DFT results

Within rev-vdW-DF2, TaVSn2 in Imm2 (remark: doubtful: it includes the strain energy of another functional's geometry) is found to have an energy of mixing ΔE_mix (reference states: VSn and TaSn, both in space group P6/mmm) of 20.71 meV per atom.